| Crystal | Case | Functional | Remark | Result |
|---|---|---|---|---|
| hydroxylated m-ZrO2(-111) with 4.5 × 10¹⁴ bridging OH/cm² | reaction O-H* + MoCl5 → O-MoCl4* + HCl at a full inhibitor layer of acetic acid (bound by AcOH + OH* → C2H3O2* + H2O; 4.5 per nm²), less one molecule per cell,, cell footprint 1.33 nm², gas pressure set to 10 Pa | transition-state theory on rev-vdW-DF2//r2SCAN+rVV10 | not checked against measurements; an unconfirmed saddle; with estimated vibrations | Ea(from adsorbed state, 400 °C) in the Arrhenius rate law 0.74 eV; log10 of the first-order rate constant for reaction of the adsorbed species, in s⁻¹, at 400 °C 8.1; log10(k_rev/s⁻¹) at 400 °C 5.8; lg of the reactive collision probability at the surface at 400 °C -4.4 |
| non-crystalline Al2O3 with 7.2 surface OH groups per square nanometer | reaction [C2H5O]* + Mo(cht)(CO)3 → [C2H5O]Mo(cht)(CO)2* + CO (Mo(cht)(CO)3 = tricarbonyl(cycloheptatriene)molybdenum) at a full inhibitor layer of ethanol (bound by EtOH + OH* → C2H5O* + H2O; 5.4 per nm²), cell footprint 1.11 nm², gas pressure set to 10 Pa | transition-state theory on rev-vdW-DF2//r2SCAN+rVV10 | not checked against measurements; a spectator ligand has slipped on or left its metal; an unconfirmed saddle; one patch of a glass that a learned potential made; the slab has a lower form; with estimated vibrations | Ea(from adsorbed state, 250 °C) in the Arrhenius rate law 2.61 eV; log10 of the first-order rate constant for reaction of the adsorbed species, in s⁻¹, at 250 °C -13.3; log10(k_rev/s⁻¹) at 250 °C 7.4; lg of the reactive collision probability at the surface at 250 °C -27.0 |
| amorphous Si3N4 surface with 4.3 NH2 nm⁻² and 4.3 NH nm⁻² | reaction N-H* + HfCp(NMe2)3 → N-Hf(C5H5)(NMe2)2* + HNMe2 (HfCp(NMe2)3 = (cyclopentadienyl)tris(dimethylamido)hafnium) at a full inhibitor layer of 1,2,4-triazole (bound by triazole + NH2* → C2H2N3* + NH3; 3.4 per nm²), cell footprint 1.16 nm², gas pressure set to 10 Pa | transition-state theory on rev-vdW-DF2//r2SCAN+rVV10 | not checked against measurements; an unconfirmed saddle; its edge-sharing tetrahedra may be unusually reactive; one patch of a glass that a learned potential made; the slab has a lower form; with estimated vibrations | Ea(from adsorbed state, 250 °C) in the Arrhenius rate law 0.67 eV; log10 of the first-order rate constant for reaction of the adsorbed species, in s⁻¹, at 250 °C 6.6; lg of the reactive collision probability at the surface at 250 °C -7.8 |
| bare W(110) | reaction MoO2(acac)2 → C10H13MoO6* + H* (by C-H scission; MoO2(acac)2 = bis(acetylacetonato)dioxomolybdenum) at a full inhibitor layer of aniline (bound by aniline → C6H6N* + ½ H2; 2.0 per nm²), 1.48 nm² cell, gas at 10 Pa | transition-state theory on rev-vdW-DF2//r2SCAN+rVV10 | not checked against measurements; with estimated vibrations | Ea(from adsorbed state, 250 °C) in the Arrhenius rate law 1.87 eV; log10 of the first-order rate constant for reaction of the adsorbed species, in s⁻¹, at 250 °C -4.9; log10(k_rev/s⁻¹) at 250 °C 1.4; lg of the reactive collision probability at the surface at 250 °C 0.0 |